DFT results

Q: What does SCAN give for InGaB₄As₆ (#8)?
A: The hole effective mass mh* harmonically averaged over directions is 0.212 m₀.

Task: estimate the OFR2 result for a neutral cadmium-site vacancy (V_Cd) (site 2 of 3) in Rb₂Cd₅As₄ (#63) (44-atom supercell, referenced to the pure elements) (remark: doubtful: it includes the strain energy of another functional's geometry).
Answer: defect formation enthalpy ΔHf 1.39 eV

Q: What does r2SCAN give for the (100) surface of SrMg2PtGe (I4mm) (4.4 Å film)?
A: The specific surface energy is 0.97 J m⁻².

Q: What does HSE06 give for a neutral niobium-site vacancy (V_Nb) in Nb₂F₅ (#229) (42-atom supercell, Nb-rich conditions) (remark: doubtful: it includes the strain energy of another functional's geometry)?
A: The defect formation enthalpy ΔHf is 4.39 eV.

Q: What does HISS+SOC give for the (100) surface of Ag2HgGeSe4 (I-42m) (8.8 Å film)?
A: The calculated direct band gap is 1.250 eV.

Q: What does MS-PBEl give for the (001) surface of KAlS2 (C2/c) (5.1 Å film) (remark: doubtful: the cells may differ in a second way, such as a distortion that only some of them made, so their differences needn't come from the stated change)?
A: The electron affinity χ is 1.60 eV.

Task: estimate the rVV10 result for a germanium dopant on a sulfur site (Ge_S) (site 2 of 3) in TiS₃ (#11) (1 out of 24).
Answer: substitution energy E_sub 1.34 eV

Task: estimate the PBEsol result for Fe9Se2S6 (I4/mmm).
Answer: calculated Eg 0.00 eV

Task: estimate the HSE06 result for a neutral S vacancy (site 2 of 3) in Zn6S5Se (C222) (24-atom cell, from the pure elements).
Answer: defect formation enthalpy ΔHf 3.92 eV

Q: What does PBEsol give for a neutral cobalt antisite on the platinum site (Co_Pt) (next to 8 Ni and 4 Pt) in Fe₃Co₃Pt₂Ni₂ (#99) (cell size N_atoms = 40)?
A: The N(E) within ~0.4 eV of EF is 1.005 states/eV per atom, the DOS spin polarization near EF is -52.40 %, the net spin magnetic moment per cell is 63.52 Bohr magnetons and the maximum local spin moment is 2.870 Bohr magnetons.

Q: What does LDA give for the MgYAlGe₂(112̄0) surface (#156) (8.5-Å-thick slab)?
A: The E_vac − E_VBM is 3.97 eV.

Task: estimate the HSEsol+SOC result for a (100) film of SrAg5In (about 7 Å thick).
Answer: N(E) within ~0.2 eV of EF 0.292 states/eV per atom